DFT results

crystal  space group  functional  result
K2PbIn2O6  C2/m  r2SCAN + SOC  spin-splitting energy ΔE (VB) 0.00 meV; VB spin-splitting coefficient α 0.00 eV Å; CB spin splitting 0.00 meV; spin-splitting coefficient αCB 0.00 eV Å
Y3Au7Al4  C2/m  DFT-r2SCAN  NN Au–Al separation 2.51 Å; NN Y–Au separation 3.07 Å